First-principles data

Formula	System	Theory	Remark	Result
TiF4 adsorbed on N/Ti-terminated TiN(100)	-	detailed balance with unit sticking on rev-vdW-DF2	this method missed its lab check on binding energies	log10 k_des (s⁻¹) at 200 °C -13.8; log10 k_des (s⁻¹) at 300 °C -8.3; log10 k_des (s⁻¹) at 400 °C -4.5
a-Si3N4 with 4.3 NH2/nm² and 4.3 NH/nm²	triethylaluminium adsorbed, lateral cell area: 1.16 nm²	transition-state theory on r2SCAN+rVV10	not checked against measurements; one patch of a glass that a learned potential made; the slab has a lower form	Arrhenius E_des for intact molecular desorption at 250 °C 1.70 eV; log10 of the desorption prefactor of the molecularly adsorbed species in s⁻¹ at 250 °C 19.6; base-10 logarithm of the rate constant for desorption of the intact molecule in s⁻¹ at 150 °C -0.7; base-10 logarithm of the rate constant for desorption of the intact molecule in s⁻¹ at 250 °C 3.2; base-10 logarithm of the rate constant for desorption of the intact molecule in s⁻¹ at 350 °C 5.8; base-10 logarithm of the rate constant for desorption of the intact molecule in s⁻¹ at 450 °C 7.7